DFT results

crystal; space group; system; method; result
C4MoNb6Ta; No. 156; neutral Ta_{Mo} center, 48-atom cell; PBEsol+DMFT; "maximum long-time d-shell magnetic moment in the paramagnetic phase 0.093 Bohr magnetons; highest instantaneous on-site magnetic moment of the d electrons 1.746 Bohr magnetons"
triiron silicide (Fe3Si); No. 225; Co_{Si} center, 1 in 8; PBEsol+DMFT; "maximum long-time d-shell magnetic moment in the paramagnetic phase 2.315 Bohr magnetons; highest instantaneous on-site magnetic moment of the d electrons 2.596 Bohr magnetons"
Cs2Fe2IBr5; Cm; -; PBEsol+DMFT; "maximum long-time d-shell magnetic moment in the paramagnetic phase 3.827 Bohr magnetons; highest instantaneous on-site magnetic moment of the d electrons 3.852 Bohr magnetons"
TaIrNiZn; I-4m2; -; PBEsol+DMFT; "maximum long-time d-shell magnetic moment in the paramagnetic phase 0.054 Bohr magnetons; highest instantaneous on-site magnetic moment of the d electrons 1.017 Bohr magnetons; quasiparticle mass enhancement 1/Z 1.151"
Co9Si2Y; No. 141; Ni_{Co} center (12-fold site), 1 in 18; PBEsol+DMFT; "maximum long-time d-shell magnetic moment in the paramagnetic phase 0.445 Bohr magnetons; highest instantaneous on-site magnetic moment of the d electrons 1.476 Bohr magnetons"
Heusler FeCo2Ge; Fm-3m; -; PBEsol+DMFT; "maximum long-time d-shell magnetic moment in the paramagnetic phase 2.571 Bohr magnetons; highest instantaneous on-site magnetic moment of the d electrons 2.760 Bohr magnetons"
Ti4N; Pm-3m; -; PBEsol+DMFT; "maximum long-time d-shell magnetic moment in the paramagnetic phase 0.344 Bohr magnetons; highest instantaneous on-site magnetic moment of the d electrons 1.711 Bohr magnetons; quasiparticle mass enhancement 1/Z 1.261"
Co2Ga9Sr; No. 191; Fe_{Co} center, 1 in 4; PBEsol+DMFT; "maximum long-time d-shell magnetic moment in the paramagnetic phase 0.211 Bohr magnetons; highest instantaneous on-site magnetic moment of the d electrons 1.669 Bohr magnetons"